DFT results

formula & space group & system & functional & result \\
\hline
copper indium sulfide & #194 & - & DFT-PBE & a 3.939 Å; lattice parameter c 14.05 Å \\
Ta2O2F3 & C2/c & Nb substituting for Ta, 1 in 8 & DFT-PBE & a 13.11 Å; unit-cell edge length b 5.246 Å; lattice parameter c 5.759 Å; mean distance between the dopant and its 6 nearest neighbours 2.119 Å; ΔV$_{atom}$/V$_{atom}$ 0.171 % \\
silver nitrite & #44 & Au$_{Ag}$ center, 1 of 8 replaced & r²SCAN+D3(BJ) & a 3.205 Å; unit-cell edge length b 6.439 Å; lattice parameter c 5.092 Å; mean distance between the dopant and its 3 nearest neighbours 2.267 Å; ΔV$_{atom}$/V$_{atom}$ 1.660 % \\
PbFCl-type zirconium oxysulfide & - & - & DFT-r2SCAN & a 3.601 Å; lattice parameter c 6.376 Å \\
HfTaC$_{2}$ & #123 & N$_{C}$ center (next to 2 Hf and 4 Ta), 25% N doping & DFT-r2SCAN & a 3.205 Å; lattice parameter c 4.503 Å; mean distance between the dopant and its 6 nearest neighbours 2.271 Å; ΔV$_{atom}$/V$_{atom}$ -1.281 % \\
ordered Sn$_{0.5}$Ge$_{0.5}$O$_{2}$ & #88 & - & DFT-PBE & a 4.866 Å; lattice parameter c 10.96 Å; theoretical density 6.533 g/cm^3; mean nearest-neighbour distance 1.853 Å; average distance d$_{avg}$ from Ge to the 4 nearest atoms 1.803 Å \\
AuAg$_{9}$InSn & #6 & Mg$_{Ag}$ center (next to 8 Ag, 2 Au and 2 Sn), 1 of 18 replaced & DFT-PBEsol & a 5.814 Å; unit-cell edge length b 4.149 Å; lattice parameter c 9.176 Å; mean distance between the dopant and its 12 nearest neighbours 2.920 Å; ΔV$_{atom}$/V$_{atom}$ 0.370 % \\
ordered Cd$_{0.25}$Zn$_{0.75}$Se & #215 & Sb$_{Cd}$ center, 1 of 4 replaced & DFT-PBEsol & a 5.795 Å; mean distance between the dopant and its 4 nearest neighbours 2.781 Å; ΔV$_{atom}$/V$_{atom}$ 2.606 % \\